Calculated properties

Q: What does PBEsol give for the band of the O-H stretch of OH bonded to two Hf (4 modes per cell) at the reacting site before the step O-H* + HfCl4 → O-HfCl3* + HCl on hydroxylated monoclinic HfO2(001), with 7.6 bridging OH per nm² (1.1 nm² cell) (remark: such values missed their lab check in r2SCAN+rVV10)?
A: The harmonic wavenumber (intensity-weighted mean) is 3712 cm-1.

Task: estimate the r2SCAN on r2SCAN+rVV10 geometries result for reacted Ta(NMe2)5 (split into C8H24N4Ta (on Ru) and C2H6N (on Ru)) on bare Ru(0001) (coverage 0.99 per nm²) (remark: other products may be lower).
Answer: work function with the adsorbate 3.05 eV

Q: What does B2GP-PLYP-D3(BJ)//ωB97X-D3(BJ) give for the gas-phase dissociative electron attachment e⁻ + tBuSH → StBu⁻ + H (parent molecule: tert-butanethiol) (remark: not checked against measurements)?
A: The thermochemical threshold energy at 0 K is 1.65 eV.

Task: estimate the CCSD(T)//ωB97X-D3(BJ) result for the gas-phase dissociative ionization e⁻ + nPrCOOH → CH2C(O)OH + C2H5⁺ + 2 e⁻ (parent molecule: butyric acid).
Answer: thermochemical threshold energy at 0 K 11.73 eV

Task: estimate the HSE06-D3//r2SCAN+rVV10 result for Si(100)-(2×1) with one H on each dimer atom and adsorbed SiH₃ (adsorbed as the whole molecule, 0.85 per square nanometre) (remark: not checked against measurements; a bond of the surface opens).
Answer: adsorption energy (negative if bound) -0.93 eV

Task: estimate the ωB97M-V without VV10//ωB97X-D3(BJ) result for gaseous SiHEt3 (name: triethylsilane) (remark: not checked against measurements).
Answer: mean static electronic polarizability 15.2 Å³

Q: What does B2GP-PLYP-D3(BJ)//ωB97X-D3(BJ) give for the unimolecular gas-phase decomposition of ZnCl₂(NH₃) to ZnCl₂ + NH₃ (remark: not checked against measurements)?
A: The bond dissociation energy at 0 K is 0.86 eV.

Task: estimate the ωB97M-V//ωB97X-D3(BJ) result for the gas-phase dissociative ionization e⁻ + Hdmpd → CH3CCHC(CH2)CH3 + CH3⁺ + 2 e⁻ (parent molecule: 2,4-dimethyl-1,3-pentadiene).
Answer: thermochemical threshold energy at 0 K 13.84 eV

Task: estimate the r2SCAN result for rhodium silicide (Pnma, orthorhombic) (remark: not checked against measurements).
Answer: ballistic conductance per area (across the (001) plane) 0.242 ×10¹⁵ S/m², ballistic conductance per area (across the (100) plane) 0.118 ×10¹⁵ S/m², ballistic conductance per area (across the (010) plane) 0.379 ×10¹⁵ S/m², ballistic conductance per area (across the (110) plane) 0.334 ×10¹⁵ S/m², ballistic conductance per area (across the (101) plane) 0.180 ×10¹⁵ S/m² and ballistic conductance per area (across the (011) plane) 0.360 ×10¹⁵ S/m²

Task: estimate the HSE06 result for the O–O complex (Oᵢ–Oᵢ) in cubic yttrium(III) oxide (Ia3̄, cubic) (charge-state-specific ground-state geometry) (remark: the pair may not be bound; the supercell may bias an open shell's anisotropy; not checked against measurements).
Answer: slope of the formation energy with tensile biaxial strain in the (001) plane (charge +2, Fermi level at the valence band top, minimum over orientations) -219 meV/%, slope of the formation energy with tensile biaxial strain in the (001) plane (charge +2, Fermi level at the valence band top, maximum over orientations) -159 meV/%, slope of the formation energy with tensile strain under uniaxial stress along [110] (charge +2, Fermi level at the valence band top, minimum over orientations) -152 meV/% and slope of the formation energy with tensile strain under uniaxial stress along [110] (charge +2, Fermi level at the valence band top, maximum over orientations) -22 meV/%

Task: estimate the ωB97M-V//ωB97X-D3(BJ) result for the breakup of the free CrO₂(NH₂)₂⁻ ion into separated CrO₂(NH₂) and NH₂⁻ fragments (remark: not checked against measurements; unsure, as CCSD(T) disagrees; the double hybrid and the other functionals disagree).
Answer: dissociation energy at 0 K 4.17 eV

Q: What does r2SCAN+rVV10 give for a C atom (bonded to O, and to 3 Mo of the surface) of intact adsorbed CO on bare Mo(110) (coverage 0.89 per nm²)?
A: The bond length C-O is 1.27 Å, the shortest bond length C-Mo (to the surface) is 1.96 Å, the longest bond length C-Mo (to the surface) is 2.32 Å and the height above the adsorbate-free surface's top heavy atom is 1.4 Å.

Task: estimate the HSE06 on r2SCAN geometries result for a Zn atom (bonded to 4 O; 3.21 Å from the defect) at interstitial H (charge -1; as a hydroxyl; nearest metals Zn at 2.4 Å, Ga at 2.6 Å, In at 2.6 Å, In at 2.9 Å and Zn at 3.2 Å) in amorphous InGaZnO₄ (a-InGaZnO₄) (remark: such values missed their lab check; a learned potential made the glass; it may ionize in a larger cell; metals trap two of the electrons, and in HSE06 such forms are almost never as stable as charge +1; includes a lasting rearrangement of the glass).
Answer: quadrupole coupling C_Q of ⁶⁷Zn 15.0 MHz

Q: What does TASK on r2SCAN geometries give for Ga-doped ZnO (P63mc, 1.39% of Zn sites substituted, 5.9×10²⁰ cm⁻³) (neutral dopants in a periodic supercell, undoped r2SCAN lattice parameters, without SOC) (remark: the same calculation in HSE06 missed its lab check)?
A: The calculated change in the band gap (undoped host with as many electrons in jellium) is -0.029 eV, the rise of the absorption edge (undoped host with as many electrons in jellium) is 0.857 eV, the optical effective mass (undoped host with as many electrons in jellium) is 0.397 m_e and the unscreened plasma energy (undoped host with as many electrons in jellium) is 1.43 eV.

Task: estimate the r2SCAN result for P on N's site in β-Si3N4 (P63/m) (on the N site with 3 Si neighbours at a mean 1.74 Å, net spin 1 μB at charge -1 and 0 μB at charge -2, in a metastable form at charge -1) (remark: one charge is never the lowest (negative U); such energies were too low in their lab check).
Answer: vertical emission energy if radiative (electron capture at charge -1) 0.85 eV, vertical photoionization energy (electron release from charge -2) 2.76 eV, vertical emission energy if radiative (hole capture at charge -2) 2.23 eV and vertical photoionization energy (hole release from charge -1) 4.14 eV

Task: estimate the BEEF-vdW on rescaled rev-vdW-DF2 geometries result for As in place of one Si atom in the top plane of the Si-terminated C49-TiSi2(021) surface (axes a < c < b) (remark: the same calculation in rev-vdW-DF2 missed its lab check on pure metals; the real surface would probably be partly covered by its own adatoms).
Answer: substitution energy (As taken from gaseous AsH3 minus 3/2 H2, Si returned to solid Si) -1.73 eV and segregation energy (from the like site 5.4 Å deep, negative if this site is favored) -1.40 eV

Q: What does rev-vdW-DF2 with spin-orbit coupling give for a stack of two WSSe monolayers with opposing dipoles (Se-W-S/S-W-Se) in the AbA BcB arrangement (bottom-up stacking notation, uppercase anions, clamped-ion calculation with symmetric dual-gate doping and 300 K carriers, vacuum potentials extrapolated to the plane halfway between the outermost atoms and taken as top minus bottom) (remark: the same calculation in r2SCAN+rVV10 missed its lab check)?
A: The electrostatic potential step with 3×10¹³ holes per cm² is -58.3 mV, the electrostatic potential step with 1×10¹³ holes per cm² is -67.6 mV, the electrostatic potential step with 0.3×10¹³ holes per cm² is -71.2 mV, the electrostatic potential step with no carriers is -72.8 mV, the electrostatic potential step with 0.3×10¹³ electrons per cm² is -64.7 mV and the electrostatic potential step with 1×10¹³ electrons per cm² is -49.5 mV.

Q: What does HSE06 give for a Ni-on-Zn substitution in sphalerite zinc(II) selenide (remark: less sure for a partly filled d or f shell; the host's gap may be too narrow; this method missed its lab check)?
A: The transition level above valence band (0/-1) is 1.80 eV and the transition level below conduction band (0/-1) is 0.62 eV.
When ZnSe (F-43m) is measured, the defect level above the valence band is 1.85 eV (for Ni, single acceptor (0/-)) and the defect level above the valence band is 1.85 eV (for Ni, acceptor (-/0), substitutional on cation site).

Task: estimate the r2SCAN ΔSCF on r2SCAN+rVV10 geometries result for a Si atom (in SiH2; bonded to 2 H, and to O of the surface) of the adsorbed product of the step O-SiH2(NEt2)* + H → O-SiH2* + HNEt2 (earlier: SiH2(NEt2)2 binds at O-H and loses NEt2 as HNEt2) on (101) surface of α-cristobalite SiO₂ with a single-silanol density of 4.9 nm⁻² (adsorbed at an areal density of 0.61/nm²) (remark: not checked against measurements; the product may have lower forms).
Answer: core-level Si 2p3/2 binding-energy shift (relative to Si bonded to 2 H and 2 N in gaseous SiH2(NEt2)2) 1.50 eV, initial-state part of the Si 2p3/2 shift (relative to Si bonded to 2 H and 2 N in gaseous SiH2(NEt2)2) 1.73 eV and final-state (screening) part of the Si 2p3/2 shift (relative to Si bonded to 2 H and 2 N in gaseous SiH2(NEt2)2) -0.23 eV

Q: What does RPBE//PBE0-D3(BJ) give for the gas-phase reaction PtCl2(CO)2 → PtCl2(CO) + CO (remark: not checked against measurements)?
A: The reaction enthalpy at 298 K is 145.6 kJ/mol.

Q: What does HSE06 on r2SCAN geometries give for an In atom (neighbours O at 2.03, 2.05, 2.07, 2.19 and 2.52 Å; nearest metal Ga at 3.07 Å; 3.07 Å from the defect) at interstitial H (charge +1; as a hydroxyl; nearest metals Zn at 2.5 Å, In at 2.5 Å, In at 2.6 Å, Ga at 2.7 Å and In at 3.1 Å) in amorphous oxide with a metal composition of In:Ga:Zn = 2:1:1 (remark: such values missed their lab check, which had only other elements; a learned potential made the glass)?
A: The quadrupole coupling C_Q of ¹¹⁵In is 385 MHz and the field-gradient asymmetry η is 0.59.

Q: What does LAK + Boltzmann transport with a constant relaxation time give for L21 ScPt₂Sn (structure optimized with r2SCAN) (remark: the same calculation in r2SCAN missed its lab check on Hall coefficients for a constant mean free path; the lattice has imaginary phonons at 295 K in one or more functionals)?
A: The ordinary weak-field Hall coefficient at 295 K (negative if electron-like) is 0.752 ×10⁻¹⁰ m³/C.

Q: What does vdW-DF2 give for ClF₃/Rh(111), clean surface (coverage 1.01 per nm², reacted: split into Cl (on Rh) and 3 × F (on Rh), 3 Cl-F bonds opened) (remark: the same calculation in r2SCAN+rVV10 missed its lab check)?
A: The reactive adsorption energy from the gas (negative if exothermic) is -7.59 eV.

Q: What does TASK on r2SCAN+rVV10 geometries give for WS₂ (2H polytype, P63/mmc) containing 7.7×10²⁰ P atoms per cm³ on 2.08% of its S lattice sites (non-SOC calculation, bulk layered phase, ordered array of charge-neutral dopants, undoped lattice constants from r2SCAN+rVV10) (remark: not checked against measurements)?
A: The Fermi level below the valence band edge (undoped host with as many holes in rigid bands) is 0.441 eV and the density of states at the Fermi level (undoped host with as many holes in rigid bands) is 3e+21 per eV per cm³.

Q: What does ωB97M-V//ωB97X-D3(BJ) give for gaseous LaI2⁻ (singlet, anion of: lanthanum diiodide)?
A: The electronic energy of the triplet relative to the singlet is 0.36 eV.

Task: estimate the B2GP-PLYP-D3(BJ)//ωB97X-D3(BJ) result for the reaction CoCl₂(AsH₃)(g) + e⁻ → CoCl(AsH₃)⁺(g) + Cl⁻(g) + e⁻ (remark: not checked against measurements).
Answer: thermochemical threshold energy at 0 K 7.51 eV

Q: What does rev-vdW-DF2 give for layer of Cl adatoms on the Si-terminated (101̄2) surface of TaSi₂ (surface cell area 1.53 nm²) (remark: not checked against measurements; the surface itself rearranges; may be far too high, as forms that rebuild the surface were set aside)?
A: The mean formation energy per adsorbate (10.5 per nm², against Cl2(g)) is -1.83 eV.

Task: estimate the CCSD(T)//ωB97X-D3(BJ) result for dissociative ionization of gaseous AlCl(NCO) into Al(NCO) + Cl⁺ + 2 e⁻ by electron impact (remark: not checked against measurements).
Answer: thermochemical threshold energy at 0 K 15.91 eV

Task: estimate the ωB97M-V//ωB97X-D3(BJ) result for the gas-phase dissociation GaCl(OEt)⁺ → GaCl + OEt⁺ (rearranged) (remark: not checked against measurements).
Answer: dissociation energy at 0 K 0.08 eV

Task: estimate the HSE06 on r2SCAN geometries result for a Zn atom (bonded to 4 O; 2.92 Å from the defect) at an O vacancy (charge +2; the missing O was bonded to 2 In and 2 Zn; nearest metals Zn at 2.4 Å, In at 2.4 Å, In at 2.4 Å, Zn at 2.9 Å and Zn at 3.4 Å) in amorphous oxide with a metal composition of In:Ga:Zn = 1:1:4 (remark: such values missed their lab check; a learned potential made the glass).
Answer: quadrupole coupling C_Q of ⁶⁷Zn -21.0 MHz

Task: estimate the r2SCAN+rVV10 result for the polar Pca2₁ phase of ZrO₂ with 6.25 cat.% Ce (biaxially strained (0%) (111) film, single Zr₃₀Ce₂O₆₄ SQS, coherent polarization reversal by exchange of the polar and nonpolar spacer layers).
Answer: mean travel of the anions relative to the cations 0.555 Å and effective charge of an anion over its travel -1.96 e

Q: What does HSE06 give for Pt9 Sc5 Si7 (P6̄, hexagonal) (structure optimized with r2SCAN)?
A: The product ρλ of resistivity and mean free path (constant mean free path, along a) is 106 ×10⁻¹⁶ Ω m², the product ρλ of resistivity and mean free path (constant mean free path, along c) is 42.6 ×10⁻¹⁶ Ω m² and the product ρλ of resistivity and mean free path (constant mean free path, from the conductivity's mean over directions) is 71.0 ×10⁻¹⁶ Ω m².